Calculated properties

RbCoIrCl6 (C2)
functional: HSE
calculated band gap: 3.51 eV